First-principles data

At the HSE06@PBE level, In₂S₃ (R3̄c, No. 167) shows a theoretical Eg (direct) of 1.703 eV. Experiment gives In2S3 (β, I41/amd) a smallest direct gap of 2.03 eV (300 K, optical).
At the PBEsol level, Pd₂KO₃ (R3̄m, No. 166) shows a theoretical Eg (direct) of 0.511 eV.
According to GW (G₀W₀@PBE), PbSiP₂ (P3m1, No. 156) (+1.6% biaxial strain in the (0001) plane) has a theoretical Eg (direct) of 1.232 eV.
At the GW (G₀W₀@PBEsol) level, CdZnSeTe (P3m1) (-4.5% uniaxial strain along [1-100]) shows a theoretical Eg (direct) of 1.079 eV.
At the vdW-DF-C09 level, TlLuTe₂ (I4/mcm, No. 140) shows a theoretical Eg (direct) of 0.911 eV.
According to B3LYP, Hf₂GeSiO₈ (I4̄m2, No. 119) (on the lattice of Hf2SnSiO8) has a theoretical Eg (direct) of 6.438 eV.
According to HSE06@PBE, AlPb2TaO6 (Pmm2) has a theoretical Eg (direct) of 3.025 eV.
According to HSE06@PBE, Al₂B₂N₃P (Pmm2, No. 25) (at 2 GPa) has a theoretical Eg (direct) of 2.705 eV.
At the PBE level, Al₂YLaO₆ (Imm2, No. 44) shows a theoretical Eg (direct) of 4.181 eV.
According to RPBE+U, ZnSiN2 (R3m) has a theoretical Eg (direct) of 1.171 eV.
According to PBEsol, InGaAl2N4 (Cm) (+2% biaxial strain in the (001) plane) has a theoretical Eg (direct) of 1.563 eV.
According to AM05, SnSi7 (P-43m) (-0.5% biaxial strain in the (001) plane) (remark: doubtful: the gap is so narrow that the bands may be crossed or inverted) has a theoretical Eg (direct) of 0.074 eV.
At the HSE06 level, Cd3SeTe2 (P3m1) shows a theoretical Eg (direct) of 1.294 eV.
According to revPBE, ordered Ge₀.₅Si₀.₅O₂ (P2₁, No. 4) (on the lattice of SnSiO4) has a theoretical Eg (direct) of 3.952 eV.
At the HSE06 level, a two-dimensional structure of GeSb₂Te₄ (on the lattice of SnSb2Te4) (remark: doubtful: the step to a band edge, which was taken from another method's bands, may not hold here) shows a theoretical Eg (direct) of 1.043 eV.
According to HSE06@PBE, NbTaLi₂O₆ (R3, No. 146) (at 4.5 GPa) has a theoretical Eg (direct) of 5.617 eV.